With r2SCAN+rVV10, we obtain for an Ir(111) substrate with a pseudomorphic Cu coating (2-ML overlayer) a work function of 4.48 eV, a min. distance, first deposited layer to substrate iridium atoms of 2.62 angstrom, a Bader partial charge per atom in the first layer of 0.16 e, an absolute Hirshfeld spin moment per atom of the top layer of 0.00 Bohr magnetons and a surface d-band center vs. EF, top layer of -2.38 eV.
With rev-vdW-DF2, we obtain for the CHC adlayer on the Si-terminated TiSi(210) surface (b < c < a) (0.97 nm² of surface per periodic cell) (remark: the surface itself rearranges; at best metastable in rev-vdW-DF2; lies above a mixture of thinner and denser layers in rev-vdW-DF2) a Φ at 8.2 adsorbates per nm² of 3.98 eV and a mean Bader charge per adsorbate at 8.2 per nm² of -1.85 e.
With r2SCAN, we obtain for a freestanding 0.59-nm-thick (101)-oriented thin film of MoSi2 (I4/mmm, no. 139) (atomic layers: 6, termination: Si on Mo (both surfaces), as-cut outer layer spacing: 0.99 Å, adsorbate: F (ordered, top surface), coverage: 7.4 atoms/nm²) (remark: this method missed its lab check on elements' work functions) an average work function of the top and bottom surfaces of 5.02 eV.
Calculations on an adlayer of NO on Si/Ti-terminated C54-TiSi2(131) (axes a < b < c) (1.11 nm² cell) with rev-vdW-DF2 (remark: lies above a mixture of thinner and denser layers in rev-vdW-DF2) yield a Φ at 4.5 adsorbates per nm² of 5.89 eV and a mean Bader charge per adsorbate at 4.5 per nm² of -1.80 e.
Calculations on NH2 on TiN(100) with mixed N/Ti termination (1.07 nm² of surface per periodic cell) with rev-vdW-DF2 (remark: the surface itself rearranges; at best metastable in rev-vdW-DF2; a forced packing, past saturation) yield a Φ at 13.0 adsorbates per nm² of 2.90 eV and a mean Bader charge per adsorbate at 13.0 per nm² of -0.47 e.
Calculations on C6H6 overlayer on CsCl-structured RuSi(110) with both Ru and Si exposed (1.7 nm² of surface per periodic cell) with rev-vdW-DF2 yield a Φ at 0.6 adsorbates per nm² of 4.62 eV, a mean Bader charge per adsorbate at 0.6 per nm² of -0.13 e, a Φ at 1.2 adsorbates per nm² of 4.26 eV and a mean Bader charge per adsorbate at 1.2 per nm² of -0.18 e.
Calculations on Al-covered Rh(211) surface (atomic Al adlayer) (1.07 nm² of surface per periodic cell) with rev-vdW-DF2 yield a Φ at 16.9 adsorbates per nm² of 4.68 eV and a mean Bader charge per adsorbate at 16.9 per nm² of 0.99 e.
With RPBE on rescaled r2SCAN geometries, we obtain for a freestanding 2.28-nm-thick (001)-oriented thin film of TaP (I4_1md, no. 109) (Ta-terminated upper face, dissimilar lower face, 16 atomic layers) (remark: this method missed its lab check on elements' work functions) an average work function of the top and bottom surfaces of 4.59 eV.
With r2SCAN+rVV10, we obtain for one Pd atom on free-standing graphene with a single C vacancy, at 4% biaxial tension (where it lands, in a periodic sheet of 71 atoms) a work function on the adatom side of the sheet of 4.25 eV.
With r2SCAN+rVV10, we obtain for an inhibitor layer of ethanethiol (bound by EtSH → C2H5S* + ½ H2) on bare Mo(110) (1.54 nm² cell, 0.7 molecules per nm²) a work function of 4.21 eV.
Calculations on an Au(100) substrate with a pseudomorphic V coating (2-ML overlayer) with r2SCAN+rVV10 yield a work function of 3.68 eV, a min. distance, first deposited layer to substrate gold atoms of 2.74 angstrom, a Bader partial charge per atom in the first layer of 0.48 e, an absolute Hirshfeld spin moment per atom of the top layer of 2.50 Bohr magnetons and a surface d-band center vs. EF, top layer of 0.83 eV.
Calculations on an adlayer of atomic O on Pt(111) (1.29 nm² cell) with rev-vdW-DF2 yield a Φ at 0.8 adsorbates per nm² of 5.97 eV, a mean Bader charge per adsorbate at 0.8 per nm² of -0.70 e, a Φ at 2.3 adsorbates per nm² of 6.02 eV, a mean Bader charge per adsorbate at 2.3 per nm² of -0.69 e, a Φ at 4.7 adsorbates per nm² of 6.14 eV and a mean Bader charge per adsorbate at 4.7 per nm² of -0.69 e.